First-principles data

When configuration 837259 of the (+1 F, +1 La, +1 O, −1 Hf) defect with charge −2 in m-HfO2 is calculated with PBEsol, the energy referenced to the starting point is 0.33 eV. We ran PBEsol on SiC: 4H-SiC with 1 Al and 3 C added, and 3 Si removed, structure cf08c8 and found that its energy referenced to the starting point is -12.46 eV. When InP: InP with 1 P, 1 Si, 1 Zn and 1 H added, and 2 In removed, structure 5e5d19 is calculated with PBEsol, the energy referenced to the starting point is -2.75 eV. We ran PBEsol on Ge: germanium with 2 C and 1 P added, and 4 Ge removed, in charge state +1, structure 8211f6 and found that its energy referenced to the starting point is 0.53 eV.